[r2SCAN+rVV10] monoclinic Ag₂Hg₂US₆ (space group C2/m): Ag 4d orbital occupancy per atom = 9.8, centre of gravity of the occupied Ag 4d states with respect to the top of the valence band = -3.78 eV, Hg 5d orbital occupancy per atom = 9.9, centre of gravity of the occupied Hg 5d states with respect to the top of the valence band = -7.26 eV, U 6d orbital occupancy per atom = 2.8, U 5f orbital occupancy per atom = 2.8
[r2SCAN meta-GGA] Be2PH (space group Pm): E_above_hull = 11 meV per atom, cohesive energy per atom = 3.56 eV per atom, mass density = 1.88 g/cm3